Computed values

HISS gives interstitial In near the a-HfO2/a-In3GaZn2O8 interface (depth 0.7 Å in amorphous In3GaZn2O8 measured from interface 1, 5 O bonds in the +3 charge state, 1 Hf + 3 O + 1 Zn bonds in the +1 charge state) (remark: one site in one model; a metastable level in HSE06; the glass itself may hold the carrier; the same calculation in HSE06 missed its lab check) a (+2/+1) charge transition level above the VBM of amorphous In3GaZn2O8 of 2.35 eV.